{"compound": "antifluorite sodium selenide", "system": "neutral sodium vacancy, 24-atom simulation cell", "method": "GGA-PBEsol", "net magnetic moment of the simulation cell (spin only) [μB]": 1, "largest single-site spin moment (m_max) [μB]": 0.085}
{"compound": "rhombohedral Na2TiTeO6", "space_group": "R3, no. 146", "system": "neutral tellurium vacancy, 40-atom simulation cell", "method": "r²SCAN", "net magnetic moment of the simulation cell (spin only) [μB]": 6, "largest single-site spin moment (m_max) [μB]": 0.896}
{"compound": "monoclinic YSeO3F", "space_group": "P21/c, no. 14", "system": "hydrogen at the oxygen position (3-fold site), 1 of 12 replaced", "method": "GGA-PBEsol", "net magnetic moment of the simulation cell (spin only) [μB]": 1}
{"compound": "monoclinic TlIn4I5", "space_group": "C2/m, no. 12", "system": "cadmium at the indium position (site 2 of 2), 1 of 12 replaced", "method": "GGA-PBEsol", "net magnetic moment of the simulation cell (spin only) [μB]": 1, "largest single-site spin moment (m_max) [μB]": 0.381}
{"compound": "orthorhombic LaLu2TaO7", "space_group": "Cmcm, no. 63", "system": "titanium at the tantalum position, 1 of 4 replaced", "method": "GGA-PBEsol", "remark": "doubtful", "net magnetic moment of the simulation cell (spin only) [μB]": 0.115, "largest single-site spin moment (m_max) [μB]": 0.017}
{"compound": "CrPd14Ga", "space_group": "P4/mmm", "system": "neutral Pd vacancy (site 2 of 5), 32-atom cell", "method": "HSE", "remark": "doubtful", "net magnetic moment of the simulation cell (spin only) [μB]": 1.444}
{"compound": "tetragonal Na2MnSnSe4", "space_group": "I-4, no. 82", "system": "chromium at the manganese position, 1 of 4 replaced", "method": "r²SCAN", "net magnetic moment of the simulation cell (spin only) [μB]": 1, "largest single-site spin moment (m_max) [μB]": 4.455}
{"compound": "orthorhombic H6CoN2Cl2", "space_group": "Imma, no. 74", "system": "neutral nitrogen-on-chlorine antisite, 44-atom simulation cell", "method": "HSE", "remark": "doubtful", "net magnetic moment of the simulation cell (spin only) [μB]": 4}
{"compound": "monoclinic Cd2Zn3Te5", "space_group": "Cm, no. 8", "system": "gallium at the cadmium position (site 2 of 2), 1 of 6 replaced", "method": "GGA-PBEsol", "remark": "doubtful: the moment doesn't fit the electron count, so bands are partly filled on this k-mesh", "net magnetic moment of the simulation cell (spin only) [μB]": 0.760, "largest single-site spin moment (m_max) [μB]": 0.161}
{"compound": "Na2SO3", "space_group": "P-3", "system": "F substituting for O, 1 in 18", "method": "GGA-PBEsol", "net magnetic moment of the simulation cell (spin only) [μB]": 1, "largest single-site spin moment (m_max) [μB]": 0.190}
{"compound": "cubic copper aluminate", "space_group": "Fd-3m, no. 227", "method": "GGA-PBEsol", "net magnetic moment of the simulation cell (spin only) [μB]": 7.999, "largest single-site spin moment (m_max) [μB]": 0.632}
{"compound": "double perovskite Cs2NaSbCl6", "system": "neutral antimony vacancy, 40-atom simulation cell", "method": "r2SCAN+D3(BJ)-ATM", "net magnetic moment of the simulation cell (spin only) [μB]": 1, "largest single-site spin moment (m_max) [μB]": 0.199}